Computed values

Ba₂Rh₃PdSb₄ (space group C222), Ge incorporated on the Sb sublattice (site 2 of 3), substituted fraction x = 1/12 | GGA-PBEsol | mean density of states in a window of roughly ±0.4 eV centred on E_F 0.655 states/eV per atom
Ta₅WAl₂C₄ (space group P-3m1), neutral C antisite on the Al site, 48-atom host supercell | HSE06 hybrid DFT | mean density of states in a window of roughly ±0.4 eV centred on E_F 0.227 states/eV per atom
ScPt₂Zn₂Ga₂ (space group R-3m), neutral Zn antisite on the Sc site, 28-atom host supercell | GGA-PBEsol | mean density of states in a window of roughly ±0.4 eV centred on E_F 0.386 states/eV per atom
TlCoF₆ (space group R-3) | r2SCAN meta-GGA (remark: doubtful: the run may have ended in a false, metastable or unconverged electronic or spin state) | mean density of states in a window of roughly ±0.4 eV centred on E_F 0.337 states/eV per atom | electron spin polarization in an energy window around E_F -99.85 % | largest local magnetic moment (spin contribution) 3.192 μ_B